Computed values

r2SCAN+SOC predicts that Ga3PAsSb [Cmc2_1] (remark: doubtful: it includes the strain energy of another functional's geometry) has a formation energy from the elements of -0.4 eV/atom.
DFT-PBEsol gives Ta substituting for Hf in Hf4InSn [P4/mcc] (1 in 16) an electronic DOS in a window of about ±0.4 eV centered on the Fermi energy of 0.661 states/eV per atom.